Simulation summary

| Formula | Symmetry | Method | Calculated smallest valence-to-conduction band separation at the same k-point [eV] |
|---|---|---|---|
| RuOF₃ | P2₁2₁2₁ | DFT-HSE06 | 2.40 |